Simulation summary

RbKAu2SeS in Amm2 / hybrid DFT (HSE06) (remark: doubtful: it includes the strain energy of another functional's geometry) / energy relative to the composition-weighted average of RbKAu<sub>2</sub>S<sub>2</sub> and RbKAu<sub>2</sub>Se<sub>2</sub> in their Amm2 forms 5.218 meV/atom